Simulation summary

When KCd2InSe4 in I-42m (+3% biaxial strain in the (001) plane, other dimensions held) is calculated with MACE-MPA-0 (machine-learned potential), the energy relative to the unstrained cell is 12.92 meV/atom and the mean in-plane stress, positive in tension is 1.970 GPa.